Crystal; Method; Ta–Cl interatomic distance for the bond that reacts in the first reactant [angstrom]; BO_Mayer(Ta–Cl) of the reacting bond in reactant 1; q_Hirshfeld(Ta) in the first reactant [e]; R_H–O (reacting bond in reactant 2) [angstrom]; Mayer bond order of the reacting H-O bond in the second reactant
gas-phase conversion of Ta(OH)3Cl2 to Ta(OH)4Cl via protonolysis by H2O with release of HCl; ωB97X-D3(BJ); 2.40; 0.95; 0.80; 0.96; 1.00